{"formula": "H at an interstitial site in amorphous In-Ga oxide (In:Ga = 1:2 at. ratio)", "case": "model 7 (180 atoms/cell)", "xc": "r2SCAN", "remark": "a learned potential made the glass; not checked against measurements", "site-averaged energy over all O sites above the lowest-energy form found, q = +1 [eV]": 1.01}
{"formula": "H_i defect in amorphous In-Ga-Mg oxide, cation ratio In:Ga:Mg = 1:1:1", "case": "model 4 (154 atoms/cell)", "xc": "r2SCAN", "remark": "a learned potential made the glass; not checked against measurements", "site-averaged energy over all O sites above the lowest-energy form found, q = +1 [eV]": 1.04, "site-to-site energy standard deviation over all O sites, charge +1 [eV]": 0.41}